Simulation summary

1. CCuNb2 [P63/mmc, #194], wavelength: 800, thickness: 10: PBEsol, for the best-conducting or the mean polarisation (remark: above a zero of ε1 at 1.43 eV that is too damped to count) energy of the first plasmon for the polarisation of highest conductivity or averaged over polarisations 17.45 eV